{"formula": "ZrF4 (β polymorph), (-111) surface", "case": "ligand transfer F* + B(CH3)3 → CH3* + BF(CH3)2, which hands CH3 to a top Zr atom (originally bonded to 6 F), lateral cell area of 1.80 nm²", "xc": "r2SCAN+rVV10", "Bader charge of the reacting Zr atom at the transition state [e]": 2.78, "Bader charge of the reacting F atom at the transition state [e]": -0.84, "Bader charge of the reacting B atom at the transition state [e]": 2.16, "Bader charge of the reacting C atom at the transition state [e]": -0.52}